AgCu4Sn (F-43m, no. 216)
functional: LDA
enthalpy of formation: 0.0 eV per atom

Cd5Se3Te2 (R3m, no. 160)
functional: HSE06
enthalpy of formation: -0.7 eV per atom

InAlPAs (Pmm2, no. 25)
functional: HSE06
remark: doubtful: it includes the strain energy of another functional's geometry
enthalpy of formation: -0.5 eV per atom

VNbC2 (Pmm2)
functional: MS-PBEl
enthalpy of formation: -0.1 eV per atom

GeO2 (I-4, no. 82)
functional: HSE06
enthalpy of formation: -1.7 eV per atom
lab value: GeO2 (phase not stated): formation enthalpy -138.7 kcal/mol (crystalline)

MgPt6Zn (Fm-3m, no. 225)
functional: PBEsol
enthalpy of formation: -0.4 eV per atom

Sc3HfZr2P6 (C2/m, no. 12)
functional: N12
enthalpy of formation: -1.5 eV per atom

Rb3WO3F3 (R3, no. 146)
functional: optB88-vdW
enthalpy of formation: -2.9 eV per atom